DFT results

compound & symmetry & system & theory & E_vac − E_VBM [eV] \\
\hline
TlInF4 & Pbcm & (100) surface & r2SCAN & 6.59 \\
Mg3B2N4 & P42/nnm & (110) surface & r2SCAN & 4.78 \\
rhombohedral (CS2)(S12) & R-3m, #166 & (01-12) surface plane & r2SCAN+rVV10 & 6.11 \\
(112)-oriented orthorhombic K3AuO2 surface & Ibam, #72 & - & r2SCAN & 2.29 \\
(11-20)-oriented trigonal MgZn4S5 surface & P3m1, #156 & - & r2SCAN & 6.35 \\
(10-1)-oriented triclinic VO[BO2F(OH)] surface & P-1, #2 & - & r2SCAN+U+rVV10 & 8.42 \\
(111)-oriented orthorhombic TiB2O5 surface & Pbcn, #60 & - & r2SCAN & 8.02 \\
(10-10)-oriented hexagonal NaSr5Mn6O18 surface & P63, #173 & - & r2SCAN & 5.60 \\
(010)-oriented monoclinic SnSi2O5 surface & P21/c, #14 & - & r2SCAN & 5.52 \\
(0001)-oriented trigonal Pt2TiS6 surface & P-3m1, #164 & - & r2SCAN+rVV10 & 6.11 \\
(110)-oriented tetragonal LiPd2ScTe2 surface & P-4m2, #115 & - & r2SCAN+rVV10 & 4.18 \\
(01-14)-oriented trigonal SrCa2Sn3Te6 surface & P-3m1, #164 & - & r2SCAN+rVV10 & 4.29 \\
TlTaO3 & Pm-3m & (211) surface & r2SCAN+rVV10 & 5.44 \\
(131)-oriented monoclinic Pb6S5 surface & C2/m, #12 & - & r2SCAN+rVV10 & 3.67 \\
(100)-oriented monoclinic LiAsO3 surface & C2/m, #12 & - & PBEsol & 7.34 \\
BeZnGa2As2Te2 & P2221 & (110) surface & r2SCAN & 5.29 \\